- (10-10) VAu3 surface (P63/mmc, #194), 9.9 Å thin film: MS1 (remark: not the ground state) work function 4.9 eV
- Ba2IrO6 (Fm-3m), (110) surface, 11.4 Å film: hybrid DFT (HSE06) work function 5.4 eV
- (001) SrReO3 surface (C2/m, #12), 12.5 Å thin film: DFT (r2SCAN) work function 3.4 eV
- (111) L12 ScRh3 surface, 4.5 Å thin film: optB88-vdW (remark: doubtful) work function 4.7 eV
- (110) LaZrPd2 surface (P4/mmm, #123), 7.1 Å thin film: DFT (r2SCAN) work function 3.0 eV
- (100) CuSn2 surface (Pnma, #62), 8.0 Å thin film: DFT (r2SCAN) work function 4.3 eV
- (001) Al5Se8 surface (F-43m, #216), 15.6 Å thin film: TM work function 5.6 eV
- (001) Nb6Mo5Pt surface (Immm, #71), 13.5 Å thin film: DFT (r2SCAN) work function 4.6 eV
- (100) TaRhNiCu surface (I-4m2, #119), 7.6 Å thin film: DFT (PBEsol) work function 4.7 eV
- (100) V2AgO6 surface (P-1, #2), 10.4 Å thin film: DFT (PBEsol) work function 6.6 eV
- Mo4ReS8Se2 (Cm), sheet, 1 layer: r²SCAN+D3(BJ)+SOC work function 4.2 eV
- Ti3Mo3Al2 (R32), (10-10) surface, 8.1 Å film: DFT (r2SCAN) work function 4.0 eV
- (001) TiV surface (P4/nmm, #129), 6.4 Å thin film: DFT (PBEsol) work function 3.5 eV
- (100) CaMnFeGe2 surface (I-4m2, #119), 3.9 Å thin film: r²SCAN+SOC work function 3.9 eV
- PdTe (palladium monotelluride), (11-20) thin film, thickness ≈ 10 Å: DFT (LDA) work function 4.9 eV
- (111) RhNi3 surface (Pm-3m, #221), 8.2 Å thin film: hybrid DFT (HSE06) (remark: doubtful: the run may have ended in a false, metastable or unconverged electronic or spin state) work function 4.3 eV
- MgYPt2, (110) film, about 7 Å thick, with Al for the outermost Mg: optB86b-vdW (remark: doubtful) work function 3.9 eV
- (110) Zr2InAl surface (Pmmm, #47), 7.5 Å thin film: SG4 work function 4.0 eV
- (110) Ba4MgIn surface (P4/mmm, #123), 6.0 Å thin film: DFT (PBEsol) work function 2.5 eV
- (010) YNb2O6 surface (C2/m, #12), 3.8 Å thin film: hybrid DFT (HSE06) work function 3.7 eV
- (010) Hf4O surface (Fdd2, #43), 13.9 Å thin film: DFT (r2SCAN) work function 3.4 eV
- CaLaCo4P4 (P4/mmm), (101) surface, 7.1 Å film: DFT (PBEsol) work function 4.4 eV
- Mg2Rh2Al (P4/mbm), (100) surface, 12.6 Å film: r²SCAN+rVV10 work function 3.7 eV
- ThPd2Ge2, (100) thin film, about 8 Å thick, with gallium in place of the outermost germanium: DFT (r2SCAN) work function 4.1 eV
- La3Pt2Ge4 (C2/m), (010) surface, 4.3 Å film: HSE12s work function 4.0 eV
- (110) ScIrCoSn surface (F-43m, #216), 6.7 Å thin film: DFT (PBEsol) work function 4.3 eV
- (100) Nb8Sn surface (I4/mmm, #139), 9.8 Å thin film: MS-B86bl work function 3.7 eV
- (100) MnFe2Ni3 surface (C2/m, #12), 14.9 Å thin film: DFT (PBEsol) (remark: doubtful) work function 4.4 eV
- (100) Sn2HgBi2 surface (P4/mbm, #127), 12.9 Å thin film: hybrid DFT (HSE06) (remark: doubtful) work function 4.1 eV
- (101) Th2Ge surface (I4/mcm, #140), 9.3 Å thin film: r²SCAN+rVV10 work function 3.1 eV
- (110) Ag4Cu surface (I4/m, #87), 13.4 Å thin film: DFT (r2SCAN) work function 4.1 eV
- (010) PdZn5 surface (Cmmm, #65), 17.3 Å thin film: r²SCAN+SOC work function 4.5 eV